compound; space group; system; method; A_iso(¹³C) [MHz]; ¹³C anisotropic hyperfine parameter b (A∥ = a + 2b) [MHz]; Voronoi atomic spin population ρ [electrons]
4H-SiC; P63mc; Cl on C's site next to a vacancy of Si, 4H polytype, charge +1, spin 1, on the hexagonal site of Si and the quasi-cubic site of C, about Cs symmetry, nucleus: C with 3 Si at 1.82 to 1.83 Å, 3.33 Å from the atom with the most spin; PBEsol on HSE06 geometries; 44.7; 17.6; 0.418